First-principles data

compound, space group, case, theory, remark, result
amorphous TiO2 with 4.1 OH/nm², -, "reaction MoCl5 → MoCl4* + Cl* at a full inhibitor layer of 3-hexyne (bound by hexyne + H* → C6H11*; 2.7 per nm²), in-plane cell area 1.46 nm²", optB88-vdW//r²SCAN+rVV10, "not checked against measurements; from a constrained structure, not a true saddle; one patch of a glass that a learned potential made", "TS energy relative to separated reactants -0.16 eV; activation energy Ea referenced to the adsorbed state 0.84 eV; ΔE‡ shift of the TS level by the inhibitor (inhibited − uninhibited, best site on each) 1.13 eV"
"H_i near the SiO2/Si0.75Ge0.25(001) interface, Si0.75Ge0.25 coherently strained to Si", -, "6.8 Å into Si0.75Ge0.25 from interface 2, bonded to 1 Ge + 1 Si at charge +1 and to 1 Si at charge -1", DFT-r2SCAN, one site in one model; a metastable level in HSE06; the same calculation in HSE06 missed its lab check, "Et − Ev (+1/0), Si0.75Ge0.25 0.47 eV"
β-phase Si3N4 (0001) surface with areal densities of 6.0 NH2/nm² and 6.0 NH/nm², -, "band of the scissor of CH2 bonded to C and Si (one mode per cell) at the reacting site after the step N-H* + Si(nPr)Cl3 → N-Si(nPr)Cl2* + HCl, 1.5 nm² per periodic cell", r²SCAN+rVV10, such values missed their lab check in r2SCAN+rVV10; the product may have lower forms, band position (harmonic approximation) 1423 1/cm; vibrational wavenumber in the harmonic approximation with hydrogen exchanged for deuterium 1050 1/cm
(110) surface of molybdenum with a 2×1 superstructure of oxygen in threefold hollows at half-monolayer coverage, -, "surface Mo atom (bonded to 2 O and 10 Mo, and to O of the adsorbate; 1.1 Å below the adsorbate-free surface's top heavy atom) beside intact adsorbed HCOOH, adsorbate coverage of 0.89 per nm²", r²SCAN ΔSCF on r²SCAN+rVV10 geometries, "at best metastable, as a reacted form is lower", "molybdenum 3d5/2 electron binding energy below the Fermi level after calibration against a single experimental peak 228.40 eV; EB(Mo 3d5/2) − EB(substrate Mo 3d5/2) 0.50 eV; Mo 3d5/2 CLS in the initial-state approximation, relative to the substrate peak 0.59 eV; final-state (screening) contribution to the Mo 3d5/2 binding energy shift from the substrate line -0.09 eV"
gas-phase electron-impact ion-pair formation CF2BrCF2Br + e⁻ → CF2Br⁺ + CF2Br⁻ + e⁻, -, "parent molecule: 1,2-dibromotetrafluoroethane", B2GP-PLYP-D3(BJ)//ωB97X-D3(BJ), not checked against measurements, 0 K thermochemical limit for the reaction 9.80 eV
crystalline germanium (Fd-3m) doped to 1.4×10²¹ cm⁻³ with substitutional tellurium (3.12 atomic percent), -, "neutral dopants in a periodic supercell, undoped r2SCAN lattice parameters, without SOC, CBM taken at L", DFT-r2SCAN, not checked against measurements; the sampled k-points may miss some valleys, Fermi energy EF above the conduction-band minimum (CBM) 0.580 eV
gas-phase ligand exchange MoO2Br2 + Al(N(CH3)2)3 → MoO2(N(CH3)2)Br + Al(N(CH3)2)2Br, -, -, collision theory for hard spheres 5 Å across, "not checked against measurements; no saddle was found, and the real rate may be far lower; one step's saddle wasn't found in DFT; the pair may be trapped as a complex", log10 of an upper limit on the rate constant (cm³ molecule⁻¹ s⁻¹) at 100 °C in the high-pressure limit -9.7; log10 of an upper limit on the rate constant (cm³ molecule⁻¹ s⁻¹) at 200 °C in the high-pressure limit -9.6; log10 of an upper limit on the rate constant (cm³ molecule⁻¹ s⁻¹) at 300 °C in the high-pressure limit -9.6; log10 of an upper limit on the rate constant (cm³ molecule⁻¹ s⁻¹) at 400 °C in the high-pressure limit -9.5
anatase TiO2 with 2 Al for Ti and 1 O vacancy in 16 formula units, -, "one quasi-random cell, stress-free, space group P1", DFT-PBEsol, not checked against measurements, theoretical Eg 2.46 eV
nitrogen substituting for oxygen in amorphous InGaZnO4 with a low density of 5.53 g/cm³, -, "parent site O, CN = 3: Ga (1.85 Å), Zn (1.87 Å), Zn (1.97 Å)", DD-PBE0, "a learned potential made the glass; not checked against measurements, and a related check on crystals missed; a single hole may be bound too weakly; one site in one model", correlation energy U 1.07 eV
SiClF3 adsorbed on the Si-terminated (112) surface of tetragonal WSi2, -, -, rev-vdW-DF2, this method missed its lab check on binding energies, Gibbs adsorption energy within the harmonic approximation at 200 °C and 10 Pa 0.88 eV; Gibbs adsorption energy within the harmonic approximation at 300 °C and 10 Pa 1.11 eV; Gibbs adsorption energy within the harmonic approximation at 400 °C and 10 Pa 1.33 eV
clean tungsten (110) surface, -, "reaction Ta(NMe2)5 → Ta(NMe2)4* + NMe2* (Ta(NMe2)5 = pentakis(dimethylamido)tantalum) at a full inhibitor layer of aniline (bound by aniline → C6H6N* + ½ H2; 2.0 per nm²), 1.48 nm² surface unit cell, gas-phase pressure of 10 Pa", transition-state theory on rev-vdW-DF2//r²SCAN+rVV10, "not checked against measurements; a product has no bond to the surface, and might desorb; the product can fall back, so it assumes a further step that takes 1 s; with estimated vibrations", "log10 of the net rate per site in s⁻¹ at 150 °C, ignoring competing reactions -14.3; log10 of the net rate per site in s⁻¹ at 250 °C, ignoring competing reactions -13.1; log10 of the net rate per site in s⁻¹ at 350 °C, ignoring competing reactions -13.6"
Al3Ti, I4/mmm, "0.2 at.% excess Ti, D022 structure", PBEsol + transition-state theory with r²SCAN vibrations, the same calculation in r2SCAN missed its lab check on diffusion in compounds; a lower path may exist, "Ea of Al net-transport diffusivity (not tracer) at 300 °C, ∥ c 3.22 eV; log10 of the mass-transport (non-tracer) diffusion coefficient of Al along the c axis in cm²/s at 100 °C -44.6; log10 of the mass-transport (non-tracer) diffusion coefficient of Al along the c axis in cm²/s at 300 °C -29.4; log10 of the mass-transport (non-tracer) diffusion coefficient of Al along the c axis in cm²/s at 400 °C -25.2"
zinc blende Ge0.5Si0.5, -, O_Ge defect, DFT-HSE06, a further charge may be stable, highest stable defect charge state 0.00 e; minimum stable charge state -1 e
ZnO, -, "diffusion of Zn-site Ga via Zn vacancies, path: the lowest for long-range travel within one plane, charge -1", DFT-HSE06, not checked against measurements, Em 1.67 eV
"polar dissociation of gaseous HfCl3(NSi2H6) under electron impact (negative ion: HfCl3⁻, positive ion: rearranged NSi2H6⁺)", -, -, PBE0-D3(BJ)//ωB97X-D3(BJ), not checked against measurements, 0 K thermochemical limit for the reaction 9.57 eV
Ge dangling bond backed by two O and one Ge near the GeO2/Ge(001) interface (model 2), -, "1.1 Å into the amorphous GeO2 from interface 1, total charge 0, reaction: Ge• + H2 → Ge-H + H", RPBE + transition-state theory with a kT/h prefactor, one path at one site in one model; not checked against measurements, "common logarithm of the forward rate coefficient in s⁻¹, with zero-point correction, at 125 °C -5.4; common logarithm of the forward rate coefficient in s⁻¹, with zero-point correction, at 400 °C 2.3"
gaseous Co(OMe)2⁻, -, "triplet, anion of: dimethoxocobalt", ωB97X-D3(BJ), -, Hirshfeld atomic charge of Co -0.01 e; Hirshfeld charge on each methoxy ligand -0.49 e; unpaired spin population on cobalt from Hirshfeld analysis 1.92; integrated Hirshfeld spin density on each methoxo ligand 0.04
decomposition of adsorbed BOC(CH3)(CHC(CH3)(O)) to adsorbed acetylacetonate and adsorbed atomic boron on the (10-15) surface of ruthenium, -, acac: acetylacetonate, optB88-vdW//rev-vdW-DF2, not checked against measurements, "reaction energy relative to isolated adsorbed species, without coadsorbate interactions 0.11 eV"
Ni2Al3, P-3m1, "randomly placed Al atoms on Ni sites, 6.0 per 100 lattice sites, or 15% of the Ni sites, atoms at rest, averaged over directions", r²SCAN + Kubo-Greenwood on PBEsol geometries, not checked against measurements, residual resistivity ρ0 36.1 micro-ohm cm; ρ_res/c (c = defect concentration) 6.0 μΩ cm per % of sites
Si, -, "nearest-neighbor Se_Si–Sb_Si pair, total magnetic moment 0 μB for q = +1 and 1 μB for q = 0", DFT-r2SCAN, it has rearranged away from the named sites; depends on the cell's size, configuration coordinate displacement ΔQ for the +1/0 transition 0.90 amu^½ Å; ΔR_max between charge states +1 and 0 0.09 angstrom
contact between the (110) face of body-centered cubic molybdenum and the (001) face of PdAl in the B20 structure, -, "bottom-to-top order, 20:6 surface-cell match, maximum strain 0.9%, 5° twist between close-packed rows of successive crystals", DFT-PBEsol, the same calculation in r2SCAN missed its lab check; an idealized interface, "Mo/PdAl work of adhesion, Mo lower and PdAl upper 3.13 J/m²"
amorphous 2:2:1 indium-gallium-zinc oxide, -, "In atom (bonded to 6 O at 2.12 to 2.46 Å), defect-free, melt-quenched sample 4", HSE06 on r²SCAN geometries, "such values missed their lab check, which had only other elements; a learned potential made the glass", quadrupole coupling constant C_Q of ¹¹⁵In 216 MHz
gas-phase ion-pair formation e⁻ + AlEtCl → AlCl⁻ + C2H5⁺ + e⁻, -, -, r²SCAN-D4//ωB97X-D3(BJ), not checked against measurements, 0 K thermochemical limit for the reaction 9.30 eV
gaseous Ti(OiPr)2, -, name: diisopropoxotitanium, ωB97M-V//ωB97X-D3(BJ), -, Ti 4s contribution to the hole orbital after ionisation without geometry relaxation 51 %; Ti 3d contribution to the hole orbital after ionisation without geometry relaxation 45 %; r.m.s. radius of the orbital that loses an electron on vertical ionisation 1.6 angstrom